DFT results

decomposition of adsorbed CCCCC to adsorbed CCC and adsorbed C2 on the Rh(211) surface; rev-vdW-DF2; length of the breaking C-C bond at the TS 1.95 Å; TS imaginary mode frequency with a frozen slab (absolute value) 379 cm-1; q_Bader(ads) at the TS -1.23 e; zero-point energy correction to the forward activation energy -0.05 eV
C2H2(ads) → 2 CH(ads) on Ru(10-11); rev-vdW-DF2; length of the breaking C-C bond at the TS 1.82 Å; TS imaginary mode frequency with a frozen slab (absolute value) 365 cm-1; q_Bader(ads) at the TS -0.85 e; zero-point energy correction to the forward activation energy -0.06 eV
the reaction star-C4* → CCC* + C* on Al/Ni-terminated NiAl(110), star-C4: three bare carbon atoms around a fourth; rev-vdW-DF2; length of the breaking C-C bond at the TS 2.05 Å; TS imaginary mode frequency with a frozen slab (absolute value) 552 cm-1; q_Bader(ads) at the TS -3.58 e; zero-point energy correction to the forward activation energy -0.05 eV
decomposition of adsorbed CF3C(O)2CHC(CF3)O to adsorbed CHC(CF3)O and adsorbed CF3C(O)O on the Cu(111) surface; rev-vdW-DF2; length of the breaking C-C bond at the TS 1.95 Å; TS imaginary mode frequency with a frozen slab (absolute value) 319 cm-1; q_Bader(ads) at the TS -1.70 e; zero-point energy correction to the forward activation energy -0.07 eV
the reaction chain-C6* → CCCCC* + C* on Ir(211), chain-C6: a chain of bare carbon atoms; rev-vdW-DF2 (remark: a much lower path may exist); length of the breaking C-C bond at the TS 1.77 Å; TS imaginary mode frequency with a frozen slab (absolute value) 323 cm-1; q_Bader(ads) at the TS -1.19 e; zero-point energy correction to the forward activation energy -0.05 eV
the reaction CCCHCCC* → CCHCC* + C2* on Al/Ir-terminated IrAl(110); rev-vdW-DF2; length of the breaking C-C bond at the TS 2.06 Å; TS imaginary mode frequency with a frozen slab (absolute value) 505 cm-1; q_Bader(ads) at the TS -2.34 e; zero-point energy correction to the forward activation energy -0.07 eV
the reaction CH2CH* → CH2* + CH* on Si-terminated NiSi2(111); rev-vdW-DF2; length of the breaking C-C bond at the TS 2.66 Å; TS imaginary mode frequency with a frozen slab (absolute value) 129 cm-1; q_Bader(ads) at the TS -2.15 e; zero-point energy correction to the forward activation energy -0.10 eV
decomposition of adsorbed CH2CH to adsorbed CH2 and adsorbed CH on the Pt(111) surface; rev-vdW-DF2; length of the breaking C-C bond at the TS 1.90 Å; TS imaginary mode frequency with a frozen slab (absolute value) 575 cm-1; q_Bader(ads) at the TS -0.17 e; zero-point energy correction to the forward activation energy -0.09 eV
surface reaction CHCC_ads → CHC_ads + C_ads over Mo(111); rev-vdW-DF2; length of the breaking C-C bond at the TS 2.00 Å; TS imaginary mode frequency with a frozen slab (absolute value) 311 cm-1; q_Bader(ads) at the TS -1.98 e; zero-point energy correction to the forward activation energy -0.04 eV
the reaction CH2CCH2* → CH2C* + CH2* on Si-terminated IrSi(011) (axes b < a < c); rev-vdW-DF2; length of the breaking C-C bond at the TS 1.96 Å; TS imaginary mode frequency with a frozen slab (absolute value) 437 cm-1; q_Bader(ads) at the TS -1.24 e; zero-point energy correction to the forward activation energy -0.09 eV
the reaction CH3C* → CH3* + C* on Ni/Si-terminated NiSi(111); rev-vdW-DF2; length of the breaking C-C bond at the TS 2.05 Å; TS imaginary mode frequency with a frozen slab (absolute value) 513 cm-1; q_Bader(ads) at the TS -1.87 e; zero-point energy correction to the forward activation energy -0.08 eV
decomposition of adsorbed C2H5 to adsorbed CH3 and adsorbed CH2 on the Co(0001) surface; rev-vdW-DF2; length of the breaking C-C bond at the TS 2.05 Å; TS imaginary mode frequency with a frozen slab (absolute value) 464 cm-1; q_Bader(ads) at the TS -0.47 e; zero-point energy correction to the forward activation energy -0.10 eV
the reaction CH2C* → CH2* + C* on Si-terminated CoSi2(111); rev-vdW-DF2 (remark: the surface itself rearranges); length of the breaking C-C bond at the TS 2.06 Å; TS imaginary mode frequency with a frozen slab (absolute value) 353 cm-1; q_Bader(ads) at the TS -2.21 e; zero-point energy correction to the forward activation energy -0.04 eV
CHCCHCCH* → CHCCH* + CHC* on Si-terminated PtSi(011) (lattice parameters b < a < c); rev-vdW-DF2 (remark: a much lower path may exist); length of the breaking C-C bond at the TS 2.15 Å; TS imaginary mode frequency with a frozen slab (absolute value) 373 cm-1; q_Bader(ads) at the TS -1.85 e; zero-point energy correction to the forward activation energy -0.11 eV
the reaction C2H6* → 2 CH3* on Si/Ti-terminated C54-TiSi2(131) (axes a < b < c); rev-vdW-DF2; length of the breaking C-C bond at the TS 2.08 Å; TS imaginary mode frequency with a frozen slab (absolute value) 360 cm-1; q_Bader(ads) at the TS -0.56 e; zero-point energy correction to the forward activation energy -0.19 eV
*CH3CCCCH3 → *CH3CC + *CH3C on the Al-terminated (100) facet of RuAl; rev-vdW-DF2 (remark: the saddle has no imaginary mode on a rigid slab); length of the breaking C-C bond at the TS 2.42 Å; q_Bader(ads) at the TS -3.06 e; zero-point energy correction to the forward activation energy -0.09 eV